First-principles data

compound; case; theory; remark; result
Sc-doped rutile TiO₂ with 1 Sc replacing Ti and 1 interstitial H per 8 formula units; lowest-energy arrangement identified, zero stress, space group P1, ideal rutile cell setting with a ≤ b; LDA; "the same calculation in r2SCAN+rVV10 missed its lab check; undoped rutile TiO2 comes out much too soft"; "soft phonon frequency for polarization along a 80 cm⁻¹; soft-mode frequency (E ∥ b) 176 cm⁻¹; soft-mode frequency (E ∥ c) 209 cm⁻¹; ratio of the soft-mode dielectric strength to the ionic permittivity along a 0.11; soft-mode dielectric strength normalised to the sum over all polar phonons (E ∥ b) 0.56; ratio of the soft-mode dielectric strength to the ionic permittivity along c 0.38"
PF* → F* + P* on Al/Ir-terminated IrAl(110); -; rev-vdW-DF2; "this method missed its lab check; an adsorbate has partly split; the saddle has no imaginary mode on a rigid slab; the saddle is mainly another motion than the bond's breaking"; reaction barrier measured from the adsorbed reactant 0.19 eV
fcc Rh(111) under a monolayer of hexagonal BN; slab cell with in-plane area A = 100 Å^2; r²SCAN + Boltzmann transport; this method missed its lab check; "diffuse scattering fraction 1 - p (0 for specular scattering) 0.645; (ρ_film − ρ_0)·t/2 for a thick film with two identical surfaces 3.35 μΩ cm nm"
hydrolytic Si–N scission mediated by aqueous H₃PO₄ in a Si(NH₂)₃-NHSi(NH₂)₃ cluster representing silicon nitride; associative pathway, 3 additional explicit waters, etchant concentration 1 mol/L; LC-ωPBE-D3(BJ)/SMD//B3LYP-D4; "this method missed its lab check; the change with temperature is unreliable; probably overstates the barrier, as another protonated group would leave first; ωB97M-V's Si-N barriers are far below those from measured etch rates"; "log₁₀(k_TST/s⁻¹) per bond (80 °C, [etchant] = 1 M) 5.7; log₁₀(k_TST/s⁻¹) per bond (160 °C, [etchant] = 1 M) 7.2"